Formula  Space group  Theory  ScPtSb–ScPtBi mixing energy (F-43m endmembers as reference) [meV atom⁻¹]
Sc2Pt2BiSb  P-4m2, tetragonal  DFT-LDA  1.619